When Nb substituting for Mo in cubic Al2Mo3C in P4_132, cubic (substitution level 1/12) is calculated with r2SCAN+SOC (remark: doubtful: it includes the strain energy of another functional's geometry), the substitution energy is -0.81 eV. We ran DFT (r2SCAN) on the (010) face of monoclinic In2B2PAs3 in Cm, monoclinic (thickness t = 3.7 Å) and found that its mean nearest-neighbour distance is 2.120 angstrom, its film thickness (nucleus to nucleus) is 3.528 angstrom and its shortest interatomic contact is 1.924 angstrom. When Na substituting for Si in rutile-type SiO2 (25% Na-doped) is calculated with DFT (LDA), the total spin moment per cell is 3 μB and the largest on-site spin moment is 0.548 μB. When O substituting for N (site 3 of 6) in trigonal W2TaN3 in P3m1, trigonal (substitution level 1/24) is calculated with DFT (LDA), the density of electronic states g(E) within roughly 0.4 eV on either side of the Fermi level is 0.612 states/eV per atom. When orthorhombic Zr2MgN3 in Pnma, orthorhombic is calculated with mBEEF, the calculated band-gap energy is 0.00 eV. We ran DFT-PBEsol on MnFe3Co4Ni8 in Pmm2 and found that its lattice parameter a is 3.489 angstrom, its b lattice parameter is 3.521 angstrom and its c is 13.87 angstrom. We ran DFT (r2SCAN) on monoclinic Ti3Sc5As8 in Cm, monoclinic and found that its calculated band-gap energy is 0.00 eV. We ran DFT-PBEsol on Br substituting for O (site 2 of 3) in Ruddlesden–Popper V2Sr3O7 (substitution level 1/28) (remark: doubtful) and found that its substitution energy is 3.28 eV. We ran r2SCAN+D3(BJ) on a neutral Te vacancy (site 3 of 7) in Bi2Sb4S2Te7 in P3m1 (45-atom cell, from the pure elements) and found that its defect formation energy is 1.49 eV. When the (11-20) face of rhombohedral AuBa3 in R-3m, rhombohedral (thickness t = 11.5 Å) is calculated with PET-OMAD-S (machine-learned potential), the specific surface energy is 0.31 J/m². We ran BLYP on triclinic Sn4Mg2Sr in P-1, triclinic and found that its density of electronic states g(E) within roughly 0.4 eV on either side of the Fermi level is 0.386 states/eV per atom. When monoclinic SnZnCs2TeSe3 in Cm, monoclinic is calculated with PET-OMat-S (machine-learned potential), the mean atomic volume is 35.9 Å³/atom. When monoclinic Ir2PtCoGe2Si6 in Pm, monoclinic is calculated with hybrid DFT (HSE06), the formation energy is -0.42 eV per atom. We ran r2SCAN+rVV10 on the (001) face of monoclinic Hf2MgS4 in C2/m, monoclinic (thickness t = 11.0 Å) (remark: doubtful: it includes the strain energy of another functional's geometry) and found that its specific surface energy is 1.92 J/m². We ran hybrid DFT (HSE06) on trigonal BiRu2O6 in P-31m, trigonal (remark: doubtful: it includes the strain energy of another functional's geometry) and found that its formation energy is -0.82 eV per atom. We ran SevenNet-0 (machine-learned potential) on hexagonal AuNiMn4N2 in P-6m2, hexagonal and found that its c44 is 31.69 GPa, its VRH Poisson's ratio is 0.365, its polycrystalline P-wave velocity is 4.319 km s⁻¹, its shear sound speed (polycrystalline) is 1.990 km s⁻¹ and its Debye temperature (elastic) is 295.1 K. When cubic PtRuP in F-43m, cubic is calculated with PET-MAD-S 1.6 (machine-learned potential), the formation energy is -0.52 eV per atom. When monoclinic AlGa3N3As in Pm, monoclinic is calculated with DFT (r2SCAN), the formation energy is -0.52 eV per atom. When the (010) surface of Y2SSe2 in Immm (8.4 Å film) is calculated with mBEEF, the calculated smallest valence-to-conduction band gap at the same k-point is 2.062 eV. When the (11-20) face of hexagonal GaPtSr in P-6m2, hexagonal (thickness t = 4.3 Å) is calculated with hybrid DFT (HSE06), the vacuum work function is 2.98 eV. When Se substituting for Te (4-fold site) in monoclinic InAuTe2 in P2_1, monoclinic (substitution level 1/16) is calculated with PBEsol+D3(BJ) (remark: doubtful: it includes the strain energy of another functional's geometry), the substitution energy is -0.16 eV. When a film, in (010) orientation, of Cu2Mg2Ca (about 9 Å thick, orientation given in the ordered crystal's axes, with indium in place of the outermost magnesium) is calculated with hybrid DFT (HSE06) (remark: doubtful), the density of electronic states g(E) within roughly 0.2 eV on either side of the Fermi level is 0.576 states/eV per atom. We ran DFT (r2SCAN) on neutral antisite Ca on the Au sublattice in orthorhombic AuPtCa2 in Amm2, orthorhombic (24-atom supercell, referenced to the pure elements) and found that its defect formation energy is 2.64 eV. When Cl substituting for B (9-fold site) in monoclinic Nb3B4 in C2/m, monoclinic (substitution level 1/20) is calculated with PET-MAD-S 1.6 (machine-learned potential), the substitution energy is 4.64 eV. We ran vdW-DF3-opt1 on the (11-20) face of hexagonal GaTi4GeN2 in P-6m2, hexagonal (thickness t = 4.5 Å) and found that its vacuum work function is 3.64 eV. When Nb substituting for Ti (site 3 of 3) in Li2Ti3O7 in P21/m (1 in 12) is calculated with DD-r2SCANH (remark: doubtful), the total spin moment per cell is 0.000 μB and the largest on-site spin moment is 0.189 μB. When the (11-20) face of hexagonal SnCdS2 in P6_3mc, hexagonal (thickness t = 4.0 Å) is calculated with DFT-PBEsol, the specific surface energy is 0.23 J/m². When the (100) surface of Ru2Co3 in C2/m (10.9 Å film) is calculated with DFT-PBEsol (remark: doubtful), the density of electronic states g(E) within roughly 0.2 eV on either side of the Fermi level is 1.441 states/eV per atom, the spin polarization near EF is -7.90 % and the largest on-site spin moment is 1.445 μB. When cubic GaCoFeSi in F-43m, cubic is calculated with DFT (r2SCAN), the density of electronic states g(E) within roughly 0.2 eV on either side of the Fermi level is 0.545 states/eV per atom, the mean magnitude of the group velocity on the Fermi surface is 2.095 10⁵ m/s, the G_Hill is 106.4 GPa, the Hill Young's modulus EH is 277.6 GPa, the c11 is 359.2 GPa and the c12 is 175.1 GPa. When the (110) face of cubic PtMgAs in F-43m, cubic (thickness t = 6.4 Å) is calculated with r2SCAN+SOC (remark: doubtful: it includes the strain energy of another functional's geometry), the specific surface energy is 1.01 J/m². When Au substituting for Mo in trigonal Mo2ZrO8 in P-3m1, trigonal (16.7% Au-doped) is calculated with HSE06+D3(BJ), the calculated widest gap in the density of states around EF is 2.485 eV, the calculated electronic gap between occupied and empty levels is 1.800 eV, the total spin moment per cell is 1 μB and the largest on-site spin moment is 0.779 μB. When the (100) surface of ZnSb2 in P43212 (8.9 Å film) is calculated with EV93, the VBM depth below vacuum is 4.55 eV.